Pd$_{2}$BiSb (No. 57) was studied in r²SCAN, where its width of the hyperbolic region equals 0.00 eV and its mean imaginary dielectric constant ε₂ due to interband transitions at wavelengths of 800 to 2500 nm equals 47.